DFT results

Formula & Space group & System & Functional & Remark & Bulk modulus [GPa] \\
\hline
Fe2CsP2 & I4/mmm & - & PET-OMat-S (machine-learned potential) & - & 46 \\
Au2Pd6Cr & C2/m & - & MACE-MPA-0 (machine-learned potential) & - & 146 \\
SnPt2Sr5 & I4/mcm & - & SevenNet-l3i5 (machine-learned potential) & - & 30 \\
Al6Ga2Ir & P-62m & - & DFT (r2SCAN) & - & 92 \\
HfCo8 & I4/mmm & - & MACE-MPA-0 (machine-learned potential) & - & 176 \\
Pt7W & Fm-3m & - & DFT (r2SCAN) & - & 287 \\
TiWN & P4/nmm & - & SevenNet-l3i5 (machine-learned potential) & - & 306 \\
Cd5BeTe6 & P3m1 & - & DFT-PBEsol & - & 44 \\
CoUSb & F-43m & - & BEEF-vdW & doubtful & 100 \\
TlRhNbLi & F-43m & - & optB88-vdW & - & 136 \\
In4CsI5 & R-3m & - & WC & - & 20 \\
Ni2Ir2Ru3 & R-3m & - & DFT-PBEsol & - & 318 \\
Ag2ScAsS4 & P2/m & - & DFT-PBEsol & - & 87 \\
HgCo5 & Cmmm & - & DFT-PBEsol & - & 198 \\
Ba4AsSe3 & Pm-3m & - & DFT (r2SCAN) & - & 37 \\
Al2Ti6O & Fm-3m & on the lattice of Ti6In2O & SevenNet-0 (machine-learned potential) & - & 99 \\
Co2Rh & Fd-3m & - & BEEF-vdW & - & 201 \\
PbGaPt10 & Pmmm & - & PET-MAD-S 1.6 (machine-learned potential) & - & 192 \\
Hf3V3GeSi2 & P-62m & - & PET-OMat-S (machine-learned potential) & - & 162 \\
Pd3HfSi4 & Pm & - & PET-OMat-S (machine-learned potential) & - & 126 \\
Sc2TlRbSe4 & P-6m2 & on the lattice of RbTlSc2S4 & DFT (r2SCAN) & - & 75 \\
BaPbAs & P21/m & - & PET-MAD-S 1.6 (machine-learned potential) & - & 32 \\
Rh3IrTi4As4 & P-43m & - & DFT-PBEsol & - & 176 \\
MoIr7 & P-6m2 & on the lattice of MoCo7 & DFT (r2SCAN) & - & 1079 \\
Sn3PdAgAu7 & Imm2 & - & PET-OMat-S (machine-learned potential) & - & 99 \\
InPd2 & C2/m & - & hybrid DFT (HSE06) & - & 140 \\
HfTiZr4Sn4 & P4/m & - & DFT-PBEsol & - & 117 \\
PbCoMg & P4/nmm & - & DFT-PBEsol & - & 71 \\
TaTe3Se & Ama2 & - & DFT-PBEsol & - & 42 \\
Nb3GeN & Cmcm & - & PET-OMat-S (machine-learned potential) & - & 201 \\
Au3V & Pm-3m & - & PET-OMat-S (machine-learned potential) & - & 121 \\
SbNi2GaO6 & R3 & - & DFT-PBEsol & - & 196 \\